DFT results

| formula | symmetry | system | theory | calculated band gap [eV] |
|---|---|---|---|---|
| tetragonal MgLa2SiO6 | I4/m | (100) face, film thickness 10.7 Å | HSE06 | 5.08 |
| cubic Y2CoZn | Fm-3m | - | HSE06 | 0.00 |
| Au2SnBi | - | thin (001)-oriented layer, ~8 Å thick ({10-10} of the parent hexagonal lattice), outermost Bi replaced by Sb | TASK | 0.00 |
| cubic Mg2RuH6 | Fm-3m | (111) face, film thickness 15.2 Å | PBEsol | 2.97 |